First-principles data

| Formula | Space group | System | Method | Remark | Result | measured |
|---|---|---|---|---|---|---|
| Sc4S3Se3 | - | sheet | GGA-PBE | - | length of lattice vector a 3.810 Å; lattice parameter b 6.602 Å; average distance from each atom to its closest neighbor 2.571 Å; distance between the outermost atomic planes 6.210 Å | - |
| Ga3AsSb2 | I-4m2, tetragonal | - | r²SCAN | - | theoretical density 5.458 g/cc; average distance from each atom to its closest neighbor 2.572 Å; length of lattice vector a 4.236 Å; lattice parameter c 17.89 Å; average Ga-site bond length (4 nearest neighbors) 2.591 Å | - |
| Mo3Ni2Si | Fd-3m, cubic | - | GGA-PBE | - | largest atomic spin magnetic moment 0.000 μB | - |
| MgHgZn4S6 | R3m, rhombohedral | - | LDA | - | enthalpy of formation -0.86 eV per atom | - |
| gray antimony (Sb) | - | uniaxially strained by -2.25% along [1-100] | GGA-PBE | - | length of lattice vector a 4.312 Å; lattice parameter c 11.59 Å; theoretical density 6.406 g/cc; average distance from each atom to its closest neighbor 2.928 Å; smallest first-neighbour distance of antimony 2.928 Å; longest Sb–X distance (X = first-shell neighbor) 3.424 Å | unstrained Sb (A7, R-3m): a = 4.3, c = 11.24 Å (hexagonal axes); unstrained Sb (trigonal, R-3m): density 6.691 g/cm³ (single crystal, 298 K) |
| Sr2ZrPbO6 | Fm-3m, cubic | - | MACE-MPA-0 (machine-learned potential) | without LO-TO splitting | top zone-centre optical mode 764 cm⁻¹ | - |
| CdIn2SiO6 | P4/mmm, tetragonal | at p = 4 GPa | MACE-MPA-0 (machine-learned potential) | - | atomic volume 11.9 Å³ per atom | - |
| ordered Cd0.5Zn0.5Ge2O5 | Amm2, orthorhombic | -2.4% biaxial strain in (001), no Poisson relaxation | LDA | doubtful | hole effective mass (harmonic mean over directions) 1.260 m_e | - |
| demicheleite-(Br) (BiSBr) | - | uniaxially strained by +3.6% along [010] | r2SCAN+D3(BJ) | - | longest S–X distance (X = first-shell neighbor) 2.750 Å; mean transverse strain ε_trans -1.366 % | - |
| PbCdSSe | R3m, rhombohedral | - | GGA-PBE | doubtful: it includes the strain energy of another functional's geometry | enthalpy of formation -0.50 eV per atom | - |
| InAlAsP | Pmn21 | on the lattice of InGaAsP | PET-OMat-S (machine-learned potential) | - | bulk modulus 61 GPa | - |
| ordered MoS0.5SeTe0.5 | P3m1, trigonal | - | r²SCAN | doubtful: it includes the strain energy of another functional's geometry | enthalpy of formation -0.65 eV per atom | - |
| rutile SnO2 | P42/mnm, tetragonal | +0.75% shear, axes [100] and [001] | PBE+SOC | without LO-TO splitting | top zone-centre optical mode 706 cm⁻¹ | unstrained SnO2 (rutile, P42/mnm): highest zone-centre phonon 782 cm⁻¹ (single crystal, B2g, Raman active) |
| ordered AlP0.25As0.75 | Amm2, orthorhombic | using the Ga4PAs3 cell parameters | GGA-PBE | - | calculated lowest direct band-gap energy E_dir 1.454 eV | - |
| half-Heusler MnPdSb | - | spin-polarized, FM | GGA-PBE | - | length of lattice vector a 6.218 Å; theoretical density 7.821 g/cc; average distance from each atom to its closest neighbor 2.693 Å | MnPdSb (half-Heusler, F-43m): a = 6.26 Å |
| ordered PbHf0.5Zr0.5O3 | Fm-3m, cubic | - | GGA-PBE | - | conduction-band effective mass 0.28 m_e | - |
| BePO3 | - | two-dimensional crystal | GGA-PBEsol | - | VBM depth below vacuum 6.60 eV | - |
| scheelite-type RbTcO4 | - | - | MS2 | - | calculated lowest direct band-gap energy E_dir 3.792 eV | - |
| YAl3B2N6 | Cm, monoclinic | - | GGA-PBEsol | - | enthalpy of formation -0.92 eV per atom | - |
| Sn2PbSi5 | Cmm2, orthorhombic | - | PET-OMAD-S (machine-learned potential) | - | atomic volume 25.4 Å³ per atom | - |
| SnS2 | - | two-dimensional crystal, in-plane strain: +0.75%, biaxial | GGA-PBE | - | ΔE vs. the undeformed cell 1.102 meV/atom; avg. in-plane σ2D (tension > 0) 0.629 N/m | - |
| MnFeSe2 | P-3m1 | -2.4% uniaxial strain along [0001] | optB88-vdW | - | net magnetization 1.24 μB per atom | - |
| TaVN2 | P3m1, trigonal | (0001) plane strained biaxially by -2% | GGA-PBE | - | out-of-plane strain normal to (0001) 1.563 % | - |
| MoZrN2 | P-6m2, hexagonal | - | LDA | - | electronic density of states near the Fermi level (within about 0.2 eV) 0.559 states/eV per atom; mean magnitude of the group velocity on the Fermi surface 2.715 10⁵ m/s; Voigt–Reuss–Hill shear modulus 139.8 GPa; Young's modulus (Voigt–Reuss–Hill average) 365.6 GPa; elastic stiffness constant C11 499.4 GPa; elastic stiffness constant C12 213.7 GPa | - |